Calculated properties

When Pb3SiO5 in I4/mcm (on the lattice of Ba3SiO5) is calculated with rev-vdW-DF2, the calculated band-gap energy is 1.77 eV.